Calculated properties

formula	case	theory	remark	70 eV total electron ionisation (EI) cross-section [Å²]	100 eV total electron ionisation (EI) cross-section [Å²]	200 eV total electron ionisation (EI) cross-section [Å²]	500 eV total electron ionisation (EI) cross-section [Å²]	1000 eV total electron ionisation (EI) cross-section [Å²]
gaseous PtO(OH)2	name: dihydroxooxoplatinum	binary-encounter-Bethe (BEB) theory on Hartree-Fock orbitals with an ωB97M-V threshold	not checked against measurements; Hartree-Fock's electronic state may differ from DFT's	9.24	9.53	8.29	5.25	3.28
gaseous Mg(SiH3)Cl	name: chloro(silyl)magnesium	binary-encounter-Bethe (BEB) theory on Hartree-Fock orbitals with an ωB97M-V threshold	not checked against measurements	10.5	9.68	7.09	3.91	2.31